Calculated properties

formula & symmetry & case & method & result \\
\hline
IGZO (InGaZnO₄) & P2/m & Mg substitutional on Zn adjacent to a native O interstitial (Mg_Zn–Oᵢ), Ga and Zn ordered in rows, charge +1, spin 1/2, about Cs symmetry, nucleus: Ga with 5 O at 1.87 to 2.14 Å, 4.49 Å from the atom with the most spin, mean of 2 alike & hybrid DFT (HSE06) & ⁶⁹Ga quadrupolar coupling constant C_Q -9.82 MHz; nuclear quadrupole coupling asymmetry η 0.79; Voronoi atomic spin population ρ 0.000 electrons; d-orbital spin population in the atom's PAW sphere 0.001 electrons \\
gallium nitride (GaN) & - & Ni substitutional on Ga (Ni_Ga), charge 0, spin 3/2, about C3v symmetry, nucleus: Ga with 4 N at 1.95 Å, 5.51 Å from the atom with the most spin, mean of 3 alike & PBEsol on HSE06 geometries & ⁶⁹Ga quadrupolar coupling constant C_Q 1.86 MHz; Voronoi atomic spin population ρ 0.000 electrons \\
beta-gallium oxide & C2/m & vacancy on the Ga sublattice adjacent to a H interstitial (V_Ga–Hᵢ), charge -1, spin 1/2, on the Ga site with 4 O at a mean 1.84 Å, about Cs symmetry, nucleus: Ga with 6 O at 1.92 to 2.09 Å, 1.98 Å from the atom with the most spin, mean of 2 alike & r2SCAN on HSE06 geometries & ⁶⁹Ga quadrupolar coupling constant C_Q 10.9 MHz; Voronoi atomic spin population ρ -0.008 electrons \\